Simulation summary

B3LYP-D4/C-PCM with no outer waters run on aqueous [Ge(H3SiO4)2(OH)2], tetrahedral, singlet, ligand bound by 2 O, protonated at O ×6; ligand, in any protonation state: silicate finished: length of the shortest bond between Ge and the ligand's O = 1.765 Å, longest bond length from Ge to the ligand's O = 1.774 Å, shortest bond distance r(Ge–OH) = 1.757 Å, largest Ge–O(hydroxido) bond distance = 1.767 Å